First-principles data

- GdIn$_{17}$As$_6$Se$_{36}$ (space group P1, triclinic): HSE06 hybrid DFT theoretical band gap 1.1 eV
- Ni$_{16}$CoSi$_7$O$_{32}$ (space group P-43m, cubic): r2SCAN+U density 5.38 g/cm³, energy above competing phases 4 meV/atom
- Rh$_2$Pd$_5$Au$_6$Hg$_2$Cd$_{12}$ (space group Cmmm, orthorhombic): r2SCAN meta-GGA density 12.53 g/cm³, energy above competing phases 31 meV/atom, states at Fermi level 0.30 per eV per atom
- BaTh4(AsO4)6 (space group C2): HSE06 hybrid DFT theoretical least direct gap 6.15 eV